Ti4Ge2Ni5Si (#5); BLYP (remark: doubtful: it includes the strain energy of another functional's geometry); energy of mixing from Ti2GeSi3 and Ti2GeNi3 in the C2 structure 12.75 meV/atom
rock-salt magnesium monoxide(110) slab, thickness t = 10.5 Å; DFT (r2SCAN); ionization potential 4.85 eV [experimental value: MgO (Fm-3m): ionisation energy 6.7 eV (MIES)]
PdNiGeSi(100) slab (#31), thickness t = 3.5 Å; PET-OMat-S (machine-learned potential); surface energy 1.07 J/m2
Ga2AlP2As (P3m1); DFT (PBEsol); theoretical widest gap near the Fermi level 1.069 eV; theoretical gap between filled and empty levels 1.069 eV
3C-metallic silver(111) slab, thickness t = 4.8 Å; SCC-DFTB (tight binding); surface energy 1.04 J/m2 [experimental value: Ag (Fm-3m): mean surface energy 1.12 J/m² (polycrystal)]
indium gallium aluminum phosphide InGaAlP3 (#44), (010)-oriented surface, thickness t = 7.9 Å; DFT (PBEsol); surface energy 0.83 J/m2
ZrWGa6 (C2/m); PW91; density of states within about 0.4 eV of the Fermi level 0.340 states/eV per atom
SnGe2SiO8 (C2); DFT (PBEsol); formation energy -1.91 eV/atom
RuNiGeSi (#4); PET-OMat-S (machine-learned potential); bulk modulus 176 GPa
Al4BSb5(100) slab (#44), thickness t = 8.4 Å; PET-MAD-S 1.6+D3(BJ) (machine-learned potential); surface energy 0.79 J/m2
titanium molybdenum carbide TiMoC (#119), N at the C position (next to 2 Mo and 4 Ti), doped with 10% nitrogen; DFT (PBEsol); density of states within about 0.4 eV of the Fermi level 0.631 states/eV per atom
HfZrN2 (Pmma); DFT (PBE); density of states within about 0.4 eV of the Fermi level 0.246 states/eV per atom
Sb2SSeTe (#160), sheet, 1 ML; LAK; theoretical smallest direct gap 1.299 eV
sodium bismuth disulfide (NaBiS2) (#166), neutral S-on-Bi antisite defect, supercell size: 28 atoms; DFT (PBE); net spin moment of the cell 0.999 μB; largest spin moment on one atom 0.266 μB
In3GaS6 (R3), neutral Xe interstitial, 30-atom cell, from the pure elements; SevenNet-0 (machine-learned potential) (remark: doubtful: the cells may differ in a second way, such as a distortion that only some of them made, so their differences needn't come from the stated change); formation energy 2.49 eV
hafnium selenide HfSe (#187), (11-20)-oriented surface, thickness t = 7.0 Å; SevenNet-l3i5 (machine-learned potential); surface energy 1.07 J/m2
zirconium copper silicide ZrCuSi2 (#129), Ga at the Si position (8-fold site), site fraction 1/16; DFT (r2SCAN); lattice constant a 3.702 Å; lattice constant c 9.074 Å; mean distance from the doped site to its 8 nearest neighbours 2.761 Å; change in volume per atom 0.483 %
ordered CdS0.25Se0.25Te0.5(010) slab (#8), thickness t = 11.0 Å; DFT (PBE) (remark: doubtful: it includes the strain energy of another functional's geometry); surface energy 0.19 J/m2
Bi2Se3 (Pnma), (001) surface, 11.4 Å film; DFT (PBEsol); surface energy 0.28 J/m2
hexagonal close-packed rhenium(10-10) slab, thickness t = 11.9 Å; DFT (PBEsol); work function 4.78 eV [experimental value: work function 5.1 eV ((10-10) face, textured ribbon)]
hexagonal Mn3Ga(0001) slab, thickness t = 6.3 Å; DFT (PBE) (remark: not the ground state; doubtful: the cells may be in different spin or electronic states, so their differences needn't come from the stated change); surface energy 1.61 J/m2
SnGeSi14 (Cm); PET-OMat-S (machine-learned potential); volume 21.4 Å³/atom
L11 PtCu(11-20) slab, thickness t = 8.2 Å; DFT (PBEsol); density of states within about 0.2 eV of the Fermi level 0.833 states/eV per atom
Be4Se3S (P-43m); DFT (PBEsol); theoretical band gap 2.38 eV
MoSiC2(11-20) slab (#160), thickness t = 9.3 Å; DFT (PBE); mean distance to the nearest neighbour 1.904 Å; distance between the film's outermost nuclei 8.050 Å; shortest distance between two atoms 1.812 Å
HfTaN2 (P-6m2), (11-20) surface, 4.5 Å film; DFT (r2SCAN); surface energy 2.53 J/m2
dibismuth tritelluride (Bi2Te3) (#166), sheet, thickness of 2 layers; HSE06@PBE; electron affinity 4.25 eV [experimental value: Bi2Te3 (R-3m): electron affinity 5.2 eV]
ordered In0.5Al0.5Sb (#160); HSE06@PBE; theoretical smallest direct gap 1.086 eV
Li2TiSiO5 (P4/nmm), Bi substituting for Ti, 1 in 4; DFT (r2SCAN); net spin moment of the cell 1 μB; largest spin moment on one atom 0.219 μB
ordered In0.5Ga0.5N(010) slab (#8), thickness t = 5.1 Å; DFT (PBE); mean distance to the nearest neighbour 1.968 Å; distance between the film's outermost nuclei 3.661 Å; shortest distance between two atoms 1.874 Å
Nb-Cu compound NbCu2 (#227); DFT (PBEsol); lattice constant a 6.848 Å
fcc copper; PW91; density of states within about 0.4 eV of the Fermi level 0.321 states/eV per atom; shear modulus (Hill average) 53.83 GPa; Young's modulus (Hill average) 144.4 GPa; elastic constant C11 187.4 GPa; elastic constant C12 134.5 GPa; elastic constant C44 86.32 GPa [experimental value: shear modulus 48 GPa (polycrystal, 293 K), Young's modulus 117 GPa (fcc), C11 168.3 GPa (fcc), C12 122.5 GPa (fcc), C44 75.7 GPa (single crystal, 298 K)]